Calculated properties

Crystal  Symmetry  System  Functional  Remark  ΔEf [eV]
TlK2Cl3  Immm, No. 71  neutral V_Cl (site 2 of 2), 30-atom cell, chemical potentials of the pure elements  r²SCAN  -  4.14
Rb2LiRhH6  P-3m1  neutral Rh vacancy, 60-atom cell, from the pure elements  PBEsol  -  9.19
AlAsSe3  C2/m, No. 12  neutral V_Se (next to 3 Al), 30-atom cell, chemical potentials of the pure elements  MACE-MPA-0+D3(BJ) (machine-learned potential)  doubtful  1.81
SnIn3  P4/mmm, No. 123  neutral V_Sn, in the indium-rich limit, using a cell of 32 atoms  HSE06  doubtful: it includes the strain energy of another functional's geometry  0.32